[r2SCAN] Lu2Pt2Sn (P42/mnm): magnetization M = 0.0 μB/atom
[r2SCAN] Ti6PtAlN2 (No. 225): magnetization M = 0.1 μB/atom
[r2SCAN] Lu(BF4)F2 (I-4): magnetization M = 0.0 μB/atom
[PBE] SrRh (No. 221): magnetization M = 0.0 μB/atom
[PBE] V3PtB4 (Pmmm): magnetization M = 0.0 μB/atom
[PBEsol] Cu2Sb-type manganese aluminum germanide (No. 129): magnetization M = 0.6 μB/atom [measured: saturation moment per atom = 0.567 μB (Cu2Sb type, spontaneous moment)]
[r2SCAN+rVV10] CsAu(OH)4 (No. 38): magnetization M = 0.0 μB/atom
[r2SCAN] Li6ReO6 (No. 2) (remark: the magnetic order is undecided): magnetization M = 0.1 μB/atom
[r2SCAN+rVV10] Y(OH)F2·H2O (C2/m): magnetization M = 0.0 μB/atom
[r2SCAN+rVV10] Ba4OI6 (No. 186): magnetization M = 0.0 μB/atom
[r2SCAN+U] iron(III) iodide (No. 167): magnetization M = 0.0 μB/atom
[r2SCAN+U] KTiO2 (No. 82): magnetization M = 0.2 μB/atom
[r2SCAN+rVV10] Ba3SbI3 (No. 214): magnetization M = 0.0 μB/atom
[r2SCAN] MnRhGa (No. 194) (remark: the magnetic order is undecided): magnetization M = 1.3 μB/atom
[PBE] WOs3 (No. 194): magnetization M = 0.0 μB/atom
[r2SCAN] antiperovskite Sm3TlC (remark: 4f moments left out): magnetization M = 0.0 μB/atom
[r2SCAN] Cd2AuScTe4 (No. 160): magnetization M = 0.0 μB/atom
[r2SCAN] wülfingite (zinc hydroxide): magnetization M = 0.0 μB/atom
[r2SCANh] CuAl2AsN4 (No. 82): magnetization M = 0.0 μB/atom
[r2SCAN+rVV10] BiCu3I6 (No. 162): magnetization M = 0.0 μB/atom
[r2SCAN] ScMn4Al8 (I4/mmm): magnetization M = 0.0 μB/atom
[r2SCAN+rVV10] Cs2AuInBr6 (No. 139): magnetization M = 0.0 μB/atom
[r2SCAN+rVV10] Na2CdSe2 (No. 164): magnetization M = 0.0 μB/atom
[r2SCAN] Th3Ni3Sb4 (I-43d): magnetization M = 0.0 μB/atom
[r2SCAN] BaFeF5 (No. 4): magnetization M = 0.0 μB/atom
[r2SCAN] LaPtH3 (No. 187): magnetization M = 0.0 μB/atom
[r2SCAN+U] CaNi(SeO3)2 (No. 11): magnetization M = 0.0 μB/atom
[r2SCAN+rVV10] Ra3As2S8 (No. 167): magnetization M = 0.0 μB/atom
[r2SCAN] Mn2CuH5 (No. 44): magnetization M = 0.8 μB/atom
[HSE06] Cs2KFeF6 (No. 225): magnetization M = 0.5 μB/atom
[r2SCAN] Ag2TeI4 (No. 136): magnetization M = 0.0 μB/atom
[r2SCAN+rVV10] MnNiP (Pnma): magnetization M = 0.0 μB/atom